Sr2Ni4GeSi (P-3m1) was studied in DFT (PBEsol), where its DOS within ~0.2 eV of E_F equals 0.612 states/eV per atom, its polycrystalline shear modulus in the Voigt-Reuss-Hill approximation equals 37.37 GPa, its VRH Young's modulus equals 97.39 GPa, its c11 equals 197.1 GPa, its c12 equals 78.83 GPa and its c13 equals 27.02 GPa.
Ag3Cu7(110) surface (P4mm) (d_slab = 7.7 Å) was studied in BEEF-vdW (remark: doubtful), where its DOS within ~0.2 eV of E_F equals 0.320 states/eV per atom.